DFT results

monoclinic CrCoF₆ (P2₁/c) by r2SCAN+U -> ΔH_f -2.58 eV per atom